DFT results

crystal  case  functional  remark  result
reaction Ir(MeCp)(cod)* → Ir(MeCp)* + cod* on Ir(211) precovered with 7.7 CO per nm²  1.82 nm² cell, cod: 1,5-cyclooctadiene  optB88-vdW//rev-vdW-DF2  the same calculation in rev-vdW-DF2 missed its lab check on clean surfaces' barriers; a lower path may have been missed; DFT didn't follow the whole path  Ea from the adsorbed reactant 1.56 eV; Ea,app (from the gas-phase reactant) 0.16 eV
Zn_Hf near the a-HfO2/a-InGaZn4O7 interface  a-HfO2 side, 1.9 Å from interface 2, site with 8 O nearest neighbors  HISS  one site in one model; a metastable level in HSE06; involves a charge at which the stack's own anions bond to each other; not converged with the cell's size; a charge may be bound only by the small cell; the same calculation in HSE06 missed its lab check  trap energy ET − EV for the 0/-1 transition, with respect to the a-InGaZn4O7 valence band 3.16 eV
α-cristobalite SiO2(101) with 4.9 single silanols per nm²  band of the C-H stretch of CH2 bonded to two C (mixed with the symmetric C-H stretch of CH2 bonded to two C; one mode per cell) at the reacting site after the step O-H* + Ir(EtCp)(cod) → O-Ir(cod)* + EtCpH (cod = 1,5-cyclooctadiene), 1.6 nm² cell  rev-vdW-DF2  the product may have lower forms  d_avg of the bonds involved in the stretching mode 1.108 angstrom
amorphous In-Ga oxide (In:Ga = 2:1)  O atom (bonded to 3 In and 1 Ga; 3.58 Å from the defect) at interstitial H (charge -1; as a hydroxyl; nearest metals Ga at 2.5 Å, In at 2.6 Å, In at 2.7 Å, Ga at 2.8 Å and In at 3.5 Å)  r²SCAN  not checked against measurements; a learned potential made the glass; it may ionize in a larger cell; metals trap two of the electrons, and in HSE06 such forms are almost never as stable as charge +1; without the cell's charged background, about 0.2 eV higher per unit of positive charge; with the core hole its sign may differ  initial-state contribution to the O 1s binding energy shift from the average over O atoms in the defect-free film -0.14 eV; initial-state contribution to the O 1s binding energy shift, referenced to the same atom with no defect present -0.71 eV
amorphous oxide with a metal composition of In:Ga:Zn = 1:3:6  12 O atoms (those within 4 Å of the defect) at an O vacancy holding one H (charge +1; as H on metal; the missing O was bonded to 1 Ga and 3 Zn; nearest metals Zn at 1.8 Å, Zn at 1.8 Å, Zn at 2.7 Å, Zn at 2.9 Å and Ga at 2.9 Å)  r²SCAN  not checked against measurements; a learned potential made the glass; includes a lasting rearrangement of the glass; without the cell's charged background, about 0.2 eV higher per unit of positive charge  average initial-state O 1s BE shift vs. the same atoms in the defect-free cell -0.02 eV
F-43m GaP host with zinc incorporated at 1.56% of the gallium lattice positions (3.9×10²⁰ cm⁻³)  periodic dopants in charge state q = 0, undoped lattice parameters from r2SCAN, w/o SOC  TASK on r²SCAN geometries  not checked against measurements  dopant-induced VB edge shift (host-core reference) 0.066 eV; valence-band-edge spectral weight after doping 96 %; projection of the VBM state onto Zn 1.7 %; dopant-induced CB edge shift (host-core reference) 0.033 eV; Bloch character retained by the conduction band edge 99 %; Zn character at the bottom of the conduction band 0.3 %
a single Ni adatom at an A step (with a square microfacet) of Os(0001)  -  PBEsol  the same calculation in r2SCAN+rVV10 missed its lab check on metal adatoms  ΔE_ads at the bottom of the step, from the free atom (negative for exothermic adsorption) -6.053 eV
amorphous SiBCN with 8% H (modelled as Si28B24N54C8H10)  reaction B-N + CH3OH → B-OCH3 + H-N of one molecule with one B-N bond, at one 1.51 Å bond picked as typical, with the attacked B bonded to 2 N and 1 C, and the leaving N to 1 B and 2 Si at angles of 124° and 140° to the bond, at the transition state  r²SCAN+rVV10  the glass is a bond-switching model; the attacked bond doesn't fully break  imaginary frequency (rest of the glass fixed) 1470 cm⁻¹; distance between the attacked B and the leaving N 1.77 angstrom; separation between the B under attack and the incoming molecule's O 1.57 angstrom; O(molecule)–H(transferred) distance 1.22 angstrom; leaving N–transferred H separation 1.34 angstrom